Calculations on a substitutional Mg impurity at the Si site paired with a substitutional P impurity at the Si site in 4H-silicon carbide (#186) (4H polytype, charge +1, spin 1, on the quasi-cubic site of Si and the quasi-cubic site of Si, about C1 symmetry, nucleus: Si with 4 C at 1.85 to 1.89 Å, 3.77 Å from the atom with the most spin) with hybrid DFT (HSE06) (remark: the isotropic part lacks core polarization) yield an A_iso(²⁹Si) of 14.8 MHz and a silicon-29 dipolar hyperfine coupling constant (A∥ − A_iso)/2 of 0.26 MHz.
With hybrid DFT (HSE06), we obtain for a substitutional Si impurity at the Al site paired with a substitutional Zn impurity at the Al site in α-aluminium oxide (charge +1, spin 1/2, about C1 symmetry, nucleus: Si with 6 O at 1.73 to 1.88 Å, part of the defect, 3.23 Å from the atom with the most spin) (remark: the isotropic part lacks core polarization) an A_iso(²⁹Si) of 1.41 MHz and a silicon-29 dipolar hyperfine coupling constant (A∥ − A_iso)/2 of -0.18 MHz.
Calculations on a substitutional Ga impurity at the Si site paired with a substitutional Ga impurity at the Si site in zinc blende Si0.5Ge0.5 (#216) (an ordered alloy, charge -1, spin 1/2, about C2v symmetry, nucleus: Si with 4 Ge at 2.37 to 2.41 Å, 2.37 Å from the atom with the most spin, mean of 2 alike) with PBEsol on HSE06 geometries (remark: the cell is far too small for this state; the isotropic part lacks core polarization) yield an A_iso(²⁹Si) of 2.38 MHz and a silicon-29 dipolar hyperfine coupling constant (A∥ − A_iso)/2 of -0.93 MHz.
Calculations on Al on Si's site next to Al on Si's site in Si2N2O (Cmc21) (charge -1, spin 1/2, about C1 symmetry, nucleus: Si with 1 O at 1.62 Å and 3 N at 1.71 to 1.73 Å, 1.73 Å from the atom with the most spin) with DD-PBE0 on HSE06 geometries (remark: the isotropic part lacks core polarization) yield an A_iso(²⁹Si) of 32.4 MHz and a silicon-29 dipolar hyperfine coupling constant (A∥ − A_iso)/2 of -0.45 MHz.
With hybrid DFT (HSE06), we obtain for a substitutional Sn impurity at the Si site paired with a substitutional Sn impurity at the Si site in low quartz (silicon dioxide) (charge -1, spin 1/2, about C1 symmetry, nucleus: Si with 4 O at 1.59 to 1.62 Å, 4.89 Å from the atom with the most spin) (remark: a lower, rearranged state exists; the isotropic part lacks core polarization) an A_iso(²⁹Si) of -22.4 MHz and a silicon-29 dipolar hyperfine coupling constant (A∥ − A_iso)/2 of -1.40 MHz.
With PBEsol on HSE06 geometries, we obtain for Au on Si's site next to interstitial Li in diamond cubic Si (Fd-3m) (charge +1, spin 3/2, about C3v symmetry, nucleus: Si with 3 Si at 2.35 to 2.38 Å, 1 Au at 2.47 Å and 1 Li at 2.77 Å, 2.47 Å from the atom with the most spin, mean of 3 alike) (remark: the ground state is unsure; the isotropic part lacks core polarization) an A_iso(²⁹Si) of -22.9 MHz and a silicon-29 dipolar hyperfine coupling constant (A∥ − A_iso)/2 of -7.71 MHz.
With r2SCAN on HSE06 geometries, we obtain for a substitutional Re impurity at the Si site in beta-silicon nitride (charge 0, spin 1/2, about Cs symmetry, nucleus: Si with 4 N at 1.71 to 1.75 Å, 2.98 Å from the atom with the most spin, mean of 2 alike) (remark: the isotropic part lacks core polarization) an A_iso(²⁹Si) of -1.24 MHz and a silicon-29 dipolar hyperfine coupling constant (A∥ − A_iso)/2 of -1.02 MHz.
With r2SCAN on HSE06 geometries, we obtain for a substitutional Si impurity at the Zr site paired with a substitutional Sr impurity at the Zr site in m-zirconium oxide (charge -1, spin 1/2, about C1 symmetry, nucleus: Si with 4 O at 1.62 to 1.69 Å, part of the defect, 3.07 Å from the atom with the most spin) (remark: this charge is never the stable one; the isotropic part lacks core polarization) an A_iso(²⁹Si) of 12.9 MHz and a silicon-29 dipolar hyperfine coupling constant (A∥ − A_iso)/2 of -0.43 MHz.
Calculations on a substitutional Li impurity at the Ga site paired with a substitutional Si impurity at the Ga site in GaN (gallium(III) nitride) (charge +1, spin 1, about C1 symmetry, nucleus: Si with 4 N at 1.73 to 1.80 Å, part of the defect, 3.87 Å from the atom with the most spin) with r2SCAN on HSE06 geometries (remark: the isotropic part lacks core polarization) yield an A_iso(²⁹Si) of 1.37 MHz and a silicon-29 dipolar hyperfine coupling constant (A∥ − A_iso)/2 of -0.16 MHz.
Calculations on a substitutional Al impurity at the Si site paired with a substitutional P impurity at the Si site in ZrSiO4 (zirconium orthosilicate) (#141) (charge +1, spin 1/2, about Cs symmetry, nucleus: Si with 4 O at 1.63 Å, 3.32 Å from the atom with the most spin) with PBEsol on HSE06 geometries (remark: the isotropic part lacks core polarization) yield an A_iso(²⁹Si) of 3.31 MHz and a silicon-29 dipolar hyperfine coupling constant (A∥ − A_iso)/2 of -0.21 MHz.
Calculations on a substitutional Al impurity at the B site paired with a substitutional Si impurity at the B site in h-boron nitride (#194) (at the measured lattice, charge 0, spin 1/2, about C1 symmetry, nucleus: Si with 3 N at 1.68 to 1.71 Å, part of the defect and with the most spin) with PBEsol on HSE06 geometries (remark: the isotropic part lacks core polarization) yield an A_iso(²⁹Si) of -724 MHz and a silicon-29 dipolar hyperfine coupling constant (A∥ − A_iso)/2 of -55.0 MHz.
Calculations on Sb on Hf's site in HfSiO4 (I41/amd) (charge 0, spin 1/2, about D2d symmetry, nucleus: Si with 4 O at 1.62 to 1.63 Å, 3.63 Å from the atom with the most spin, mean of 4 alike) with PBEsol on HSE06 geometries (remark: this charge is never the stable one; the isotropic part lacks core polarization) yield an A_iso(²⁹Si) of -14.5 MHz and a silicon-29 dipolar hyperfine coupling constant (A∥ − A_iso)/2 of -1.57 MHz.
With hybrid DFT (HSE06), we obtain for Si on Ga's site next to a vacancy of Ga in zinc-blende GaAs (F-43m) (charge -1, spin 1/2, about C1 symmetry, nucleus: Si with 4 As at 2.35 to 2.41 Å, part of the defect, 4.67 Å from the atom with the most spin) (remark: the isotropic part lacks core polarization) an A_iso(²⁹Si) of 2.84 MHz and a silicon-29 dipolar hyperfine coupling constant (A∥ − A_iso)/2 of 0.16 MHz.